Computed values

clean Ir(111), ordered monolayer of the carboxylic acid C12H25NO2 (R-COOH → RCOO* + ½ H2, R = 11-aminoundecyl), Γ = 5.24 molecules nm⁻², 1/cell by BEEF-vdW on rev-vdW-DF2 geometries (remark: not checked against measurements) -> surface work function prior to functionalisation 5.72 eV